First-principles data

Task: estimate the rev-vdW-DF2 result for O3 adsorbed on the (0001) surface of ruthenium precovered with 2.9 tmm per nm² (1.02 nm² cell, tmm: trimethylenemethane) (remark: this method missed its lab check on clean surfaces; the program warned about an electronic state; includes a transfer of charge that depends on the cell, and is probably overstated; an adsorbed state may be short-lived; only a state on top of the layer, and a chemisorbed one may have been missed; it may split as it lands).
Answer: adsorption energy, with more negative values meaning stronger binding -0.92 eV

Task: estimate the rev-vdW-DF2 result for a 6-atom Zn cluster on hydroxylated α-Al2O3(0001), with 15.3 bridging OH per nm² (lowest-lying isomer found, unreacted with the support) (remark: the same calculation in r2SCAN+rVV10 missed its lab check).
Answer: −E_form per atom of the adsorbed cluster, relative to isolated adatoms (positive = stable) 0.15 eV, detachment energy of one atom to an isolated adatom 0.14 eV, energy per atom above the bulk-metal reference 0.78 eV, E_b = (E_slab + n E_atom − E_cluster/slab)/n 0.32 eV and ΔE of fission into supported clusters of size 3 and 3 0.55 eV

Task: estimate the transition-state theory with Eckart tunneling on PBE0-D3(BJ)//ωB97X-D3(BJ) result for the gas-phase reaction Ir(cod)Cp + HCOOH → Ir(HCOO)(cod) + CpH (cod: 1,5-cyclooctadiene) (remark: the same calculation in ωB97M-V missed its lab check on rates; part of the path wasn't followed, so the barrier may be higher).
Answer: log10 of the bimolecular rate constant in cm³/(molecule·s) at 100 °C (high-pressure limit) -28.7, log10 of the bimolecular rate constant in cm³/(molecule·s) at 200 °C (high-pressure limit) -25.8, log10 of the bimolecular rate constant in cm³/(molecule·s) at 300 °C (high-pressure limit) -23.9 and log10 of the bimolecular rate constant in cm³/(molecule·s) at 400 °C (high-pressure limit) -22.6

Task: estimate the PBEsol on r2SCAN geometries result for dissolved Au in RuSi (Pm-3m) (rich limits set by the pure elements or spontaneous vacancies, ignoring other compounds) (remark: the same calculation in r2SCAN missed its lab check; may not be converged with the cell's size; this route is in doubt).
Answer: Ru-rich equilibrium activation enthalpy of diffusion via V_Ru, with its most stable site as the zero of energy 6.00 eV, activation energy for Si-vacancy-mediated diffusion at equilibrium under Ru-rich conditions, referenced to the most stable site 2.44 eV, activation energy for Ru-vacancy-mediated diffusion at equilibrium under Si-rich conditions, referenced to the most stable site 3.99 eV and Si-rich equilibrium activation enthalpy of diffusion via V_Si, with its most stable site as the zero of energy 4.11 eV

Task: estimate the r2SCAN+rVV10 result for the band of the symmetric Hf-O stretch of O bonded to C and Hf (mixed with the O-C stretch of CH3 bonded to O; one mode per cell) at the reacting site after the step O-Hf(OMe)3* + H2S → O-Hf(OMe)2(SH)* + MeOH (earlier: Hf(OMe)4 monomer binds at O-H and loses OMe as MeOH) on (101)-oriented alpha-cristobalite SiO2 with 4.9 Q3 Si-OH surface sites per nm² (1.6 nm² supercell) (remark: such values missed their lab check in r2SCAN+rVV10; the product may have lower forms; less sure, as it couples to atoms that were held).
Answer: harmonic frequency 502 cm-1 and harmonic wavenumber ν̃ of the deuterated analogue (D instead of H) 480 cm-1

Q: What does r²SCAN give for a Zn atom (bonded to 3 O; to 4 O without the defect; 2.48 Å from the defect) at an O vacancy holding one H (charge +1; as H on metal; the missing O was bonded to 1 In and 3 Zn; nearest metals Zn at 1.9 Å, Zn at 2.3 Å, Zn at 2.5 Å, In at 2.8 Å and Zn at 3.8 Å) in amorphous oxide with a metal composition of In:Ga:Zn = 2:1:2 (remark: not checked against measurements; a learned potential made the glass; without the cell's charged background, about 0.2 eV higher per unit of positive charge; with the core hole its sign may differ)?
A: The initial-state Zn 1s core-level shift (CLS) from the mean Zn binding energy in the defect-free film is 0.60 eV and the initial-state Zn 1s core-level shift (CLS) from the same atom's binding energy in the pristine structure is 0.28 eV.

Task: estimate the PBE0-D3(BJ)//ωB97X-D3(BJ) result for the gas-phase abstraction MoH2Cp2 + F → MoHCp2 + HF (remark: the same calculation in ωB97M-V missed its lab check on transition metals' reaction enthalpies).
Answer: ΔH_rxn at 298 K -277.5 kJ mol⁻¹

Task: estimate the BEEF-vdW on rev-vdW-DF2 geometries result for an ordered monolayer of the carboxylic acid C12H25NO2 (R-COOH → RCOO* + ½ H2, R = 11-aminoundecyl) on clean Pt(111) single-crystal surface (5 molecules/nm², 1 per cell) (remark: not checked against measurements).
Answer: monolayer formation energy per molecule from the uncoated substrate and the vapor (negative values favorable) -0.58 eV and substrate work function before coating 5.92 eV

Task: estimate the HSE06 (partly with r2SCAN force constants) + T-matrix and Boltzmann transport result for Ga-site Sr in ZnInGaO4 (No. 160) (orientationally averaged, ordered configuration, -1 charge state, without scattering by free carriers) (remark: the same calculation in r2SCAN missed its lab check on dopants that give free carriers; the defect's scattering is probably a little low; the real, disordered material conducts heat much less well).
Answer: n_defect for a 10% reduction in κ_L at room temperature 2.6e+19 cm^-3 and n_defect for a 50% reduction in κ_L at room temperature 7.5e+20 cm^-3

Task: estimate the r2SCAN on HSE06 geometries result for the Ga-Nb pair (Ga_Zr–Nb_Zr) in monoclinic ZrO2 (charge +1, spin 1/2, about C1 symmetry, nucleus: Zr with 7 O at 2.04 to 2.27 Å, 2.27 Å from the atom with the most spin) (remark: a lower, rearranged state exists; the isotropic part is numerically unsure by about 3 MHz; the isotropic part lacks core polarization; in a test radical the isotropic part was over 25% off the all-electron value).
Answer: ⁹¹Zr isotropic hyperfine coupling constant 9.36 MHz

Task: estimate the r2SCAN with a full core hole result for the mean spectrum of 8 random O atoms in amorphous indium-gallium oxide (1:5 In:Ga) (quenched structure 1, no defects, broadening of 1 eV, energy axis shifted so the ZnO peak matches experiment) (remark: not checked against measurements; a learned potential made the glass).
Answer: σ_peak (O K-edge absorption, 1st of 2 peaks) 1.14 Mb and O K-edge absorption cross section at the 2nd of 2 peaks 0.73 Mb

Q: What does HISS give for near-interfacial O_i defect in an a-HfO2/a-In2O3 stack (1.7 Å into the amorphous HfO2 from interface 2, bonded to 2 In + 1 O at charge +2, bonded to 2 Hf + 1 In at charge -2, Fermi level at the VBM of amorphous In2O3, against O2 molecules) (remark: one site in one model; the defect moves or rebonds away from this site; not converged with the cell's size; not checked against measurements)?
A: The defect formation energy in charge state -1 is 3.44 eV.

Q: What does DD-PBE0 on HSE06 geometries give for F on O's site next to Ta on Hf's site in HfZrO4 (Pc) (polar orthorhombic phase, Hf and Zr in alternate (001) planes, charge -1, spin 1/2, on the O site with 2 Hf and 2 Zr at a mean 2.19 Å, about C1 symmetry, nucleus: Hf with 7 O at 2.09 to 2.29 Å, 3.32 Å from the atom with the most spin) (remark: hardly checked against measurements for such a metal; this charge is never the stable one; the isotropic part lacks core polarization)?
A: The isotropic component of the ¹⁷⁷Hf hyperfine tensor is -8.05 MHz and the dipolar ¹⁷⁷Hf hyperfine coupling constant T (A∥ = a_iso + 2T) is 1.73 MHz.

Task: estimate the r2SCAN on HSE06 geometries result for the N-Li pair (N_O–Li_i) in β-Ga2O3 (No. 12) (defect charge +1, S = 1/2, O position (3 × Ga, d_avg = 1.87 Å), ~C1 point symmetry).
Answer: N↑ − N↓ summed over all Ga atoms -0.02 electrons, N↑ − N↓ summed over all Li atoms 0.00 electrons, N↑ − N↓ summed over all N atoms 0.87 electrons and N↑ − N↓ summed over all O atoms 0.14 electrons

Task: estimate the rev-vdW-DF2 result for N2 on Me-amd-precovered Rh(111) (2.5 Me-amd/nm²) (1.57 nm² cell, Me-amd: N,N'-dimethylacetamidinate).
Answer: shortest N–Rh bond length between adsorbate and surface 1.90 angstrom and d_N–N of the adsorbed species 1.13 angstrom

Q: What does PBE0-D3(BJ)/SMD//B3LYP-D4 with no outer waters give for the reaction [Co(H3SiO4)(H2O)5]²⁺ + H3SiO4⁻ ⇌ [Co(H3SiO4)2(H2O)4]⁺ + H2O in aqueous solution (ligand, in any protonation state: silicate) (remark: the same calculation in ωB97M-V/SMD missed its lab check; the method's mean absolute error on like measurements is 10.0 log units)?
A: The lg K for complex formation at 25 °C is 17.2.

Task: estimate the LAK ΔSCF on r2SCAN geometries result for an In atom (neighbours O at 2.02, 2.12, 2.15, 2.17 and 2.20 Å; nearest metal In at 3.17 Å; 2.36 Å from the defect) at an O vacancy (charge +2; the missing O was bonded to 4 In; nearest metals In at 2.2 Å, In at 2.2 Å, In at 2.4 Å, In at 2.4 Å and In at 3.0 Å) in amorphous indium-zinc oxide (5:1 In:Zn) (remark: not checked against measurements; a learned potential made the glass; without the cell's charged background, about 0.2 eV higher per unit of positive charge).
Answer: In 3d XPS binding energy shift vs. the mean over In atoms in the defect-free film -0.10 eV

Q: What does PBEsol on r2SCAN geometries give for Ca solute in RhAl (No. 221) (chemical potentials bounded by the elemental phases or spontaneous vacancy formation, competing compounds not considered) (remark: the same calculation in r2SCAN missed its lab check; this route is in doubt)?
A: The activation energy for Al-vacancy-mediated diffusion at equilibrium under Rh-rich conditions, referenced to the most stable site is 2.09 eV and the Al-rich equilibrium activation enthalpy of diffusion via V_Al, with its most stable site as the zero of energy is 4.03 eV.

Task: estimate the ωB97X-D3(BJ) result for gaseous Re(OOH)Cl4.
Answer: net dipole moment 1.02 D

Q: What does r2SCAN+rVV10 give for a single P adatom on Al(100)?
A: The shortest distance to an Al atom at the most stable adsorption site is 2.47 angstrom, the Δz from the clean surface's topmost atom, at the most stable binding site is 1.42 angstrom and the abs(μ_spin) on the adatom (Hirshfeld, lowest site) is 0.00 μ_B.

Q: What does r²SCAN give for a Zn atom (bonded to 4 O; 2.44 Å from the defect) at interstitial H (charge +1; as a hydroxyl; nearest metals Zn at 2.4 Å, Ga at 2.6 Å, Zn at 2.6 Å, Zn at 2.7 Å and In at 2.8 Å) in amorphous In-Ga-Zn oxide (In:Ga:Zn = 5:1:6) (remark: not checked against measurements; a learned potential made the glass; without the cell's charged background, about 0.2 eV higher per unit of positive charge; with the core hole its sign may differ)?
A: The initial-state Zn 1s core-level shift (CLS) from the mean Zn binding energy in the defect-free film is 0.01 eV and the initial-state Zn 1s core-level shift (CLS) from the same atom's binding energy in the pristine structure is 0.32 eV.

Task: estimate the r2SCAN + harmonic transition-state theory result for an O vacancy near the interface of amorphous ZrO2 on amorphous Al2O3 (5.4 Å into the amorphous ZrO2 from interface 1, total charge +2, reaction: H in the O vacancy + H on a nearby anion → the vacancy + H2) (remark: one path at one site in one model; only H's modes are counted; no tunnelling; not checked against measurements).
Answer: KIE (k_H/k_D) of the forward reaction at 125 °C 3.5, KIE (k_H/k_D) of the forward reaction at 400 °C 2.2, ratio of reverse rate constants for H and D, k_r(H)/k_r(D), at 125 °C 2.7 and ratio of reverse rate constants for H and D, k_r(H)/k_r(D), at 400 °C 2.2

Q: What does r²SCAN give for an O atom (bonded to 4 In; 3.14 Å from the defect) at an O vacancy holding two H (charge +2; as one H on metal and a hydroxyl; the missing O was bonded to 1 In and 2 Zn; nearest metals Zn at 1.9 Å, Zn at 2.0 Å, In at 2.1 Å, In at 3.3 Å and Ga at 3.4 Å) in amorphous oxide with a metal composition of In:Ga:Zn = 3:1:2 (remark: such values missed their lab check; a learned potential made the glass)?
A: The ¹⁷O NMR quadrupolar coupling parameter C_Q is 2.57 MHz and the η_Q is 0.62.

Task: estimate the r2SCAN+rVV10 result for the etch step (*Ge)2(*GeH)Ge(CH3) + HCl(g) → (*Ge)2GeCl(CH3) + *GeH2 (HCl breaking the Ge-Ge dimer bond) on (2×1)-reconstructed Ge(100) surface with each dimer atom capped by a single H (1.28 nm² supercell) (remark: its k-points omit Γ, so the gap may be too wide).
Answer: calculated band gap of the thin slab before the reaction step, including surface states 1.39 eV, calculated energy gap E_g of the thin slab with its surface states at the transition state 1.33 eV and calculated energy gap E_g of the thin slab with its surface states after reaction, before product desorption 1.50 eV

Q: What does LAK on r2SCAN geometries give for a Ga atom (bonded to 4 O; 3.69 Å from the defect) at an O vacancy (charge 0; the missing O was bonded to 1 In and 2 Zn; nearest metals Zn at 1.6 Å, Zn at 1.7 Å, In at 1.8 Å, Zn at 2.8 Å and In at 3.0 Å) in amorphous oxide with a metal composition of In:Ga:Zn = 1:1:4 (remark: such values missed their lab check; a learned potential made the glass)?
A: The ⁷¹Ga quadrupolar coupling constant C_Q is 11.9 MHz.

Q: What does HSE06 ΔSCF on r2SCAN+rVV10 geometries give for an F atom (bonded to B; one of 3 alike) of intact adsorbed BF3 on Si0.5Ge0.5(100) with Si–OH and Ge–H on every dimer, alternating sides along the dimer row (surface concentration Γ = 0.82 nm⁻²) (remark: not checked against measurements; one random arrangement of the alloy)?
A: The chemical shift ΔE_b of the fluorine 1s binding energy relative to fluorine bonded to boron in BF3 vapour is -4.18 eV.

Task: estimate the ωB97M-V//ωB97X-D3(BJ) result for the reaction of SiBr4 with HN(CH3)2 to form SiBr3N(CH3)2 and HBr in the gas phase.
Answer: Eckart tunneling correction factor for the highest transition state at 100 °C 1, Eckart tunneling correction factor for the highest transition state at 200 °C 1, Eckart tunneling correction factor for the highest transition state at 300 °C 1 and Eckart tunneling correction factor for the highest transition state at 400 °C 1

Task: estimate the optB88-vdW//rev-vdW-DF2 result for the reaction cyclo[C(CH)CCCHCH]* → cyclo[CCCCHCH]* + CH* on Al-terminated D023-ZrAl3(110) (remark: not checked against measurements).
Answer: ΔE of reaction with adsorbates at infinite separation 0.47 eV

Task: estimate the LAK ΔSCF on r2SCAN geometries result for an O atom (neighbours Ga at 1.86 Å (which has 4 O), Ga at 1.94 Å (4 O), Zn at 2.07 Å (5 O), In at 2.35 Å (6 O); 3.4 Å from the defect) at an O vacancy holding one H (charge -1; as H on metal; the missing O was bonded to 1 In and 2 Ga; nearest metals In at 1.8 Å, Ga at 1.8 Å, Ga at 2.4 Å, Ga at 3.2 Å and Ga at 3.3 Å) in amorphous oxide with a metal composition of In:Ga:Zn = 1:4:1 (remark: not checked against measurements; a learned potential made the glass; metals trap two of the electrons, and in HSE06 such forms are almost never as stable as charge +1; without the cell's charged background, about 0.2 eV higher per unit of positive charge).
Answer: O 1s XPS binding energy shift vs. the mean over O atoms in the defect-free film -0.05 eV

Q: What does r²SCAN give for a Ga atom (bonded to 5 O; 3.94 Å from the defect) at interstitial H (charge -1; as H on metal; nearest metals In at 1.8 Å, In at 2.2 Å, In at 2.8 Å, Ga at 3.6 Å and In at 3.6 Å) in amorphous oxide with a metal composition of In:Ga:Zn = 3:1:1 (remark: such values missed their lab check; a learned potential made the glass; the structure isn't a minimum in HSE06; usually not the lowest form at this charge; includes a lasting rearrangement of the glass)?
A: The ⁷¹Ga quadrupolar coupling constant C_Q is -32.1 MHz and the η_Q is 0.34.

Q: What does HSE give for vanadium (V, which isn't a vacancy) on Al's site in wurtzite AlN (P63mc) (in its lowest form at each charge) (remark: not checked against measurements)?
A: The relaxation volume ΔV_rel of the +2 charge state, Fermi energy at the valence band edge is 1.1 Å³, the relaxation volume for q = +2, E_F at the CBM is 15.1 Å³, the dE_f/dε_∥ ((001) biaxial strain, tension positive, charge state +2, E_F = E_VBM) is 156 meV/% and the formation energy change per unit tensile strain under [100] uniaxial stress, q = +2, E_F at the valence band maximum is 55 meV/%.

Task: estimate the binary-encounter-Bethe (BEB) theory on G0W0 levels//ωB97X-D3(BJ) result for gaseous HNsBu2 (name: di-sec-butylamine) (remark: not checked against measurements).
Answer: total electron impact ionisation cross-section at 10 eV 0.219 Å², total electron impact ionisation cross-section at 12 eV 0.629 Å², total electron impact ionisation cross-section at 15 eV 3.11 Å², total electron impact ionisation cross-section at 20 eV 9.04 Å², total electron impact ionisation cross-section at 30 eV 17.8 Å² and total electron impact ionisation cross-section at 50 eV 24.8 Å²